Computed values

| compound | space group | theory | result |
|---|---|---|---|
| orthorhombic GaSrP | Cmcm | r²SCAN | shear modulus of elasticity 42 GPa; Young's modulus 100 GPa |
| trigonal InGeO3 | P-31m | HSEsol | calculated band gap 3.46 eV |
| tetragonal SnGa2Te | I-42d | HSEsol | formation energy per atom -0.18 eV per atom |
| Er6YS8 | Fm-3m | r²SCAN+rVV10 | V/N 21.2 Å^3/atom |